crystal & symmetry & theory & volume per atom [Å³/atom] \\
\hline
CaPb3Te4 & R-3m & r2SCAN+rVV10 & 33.8 \\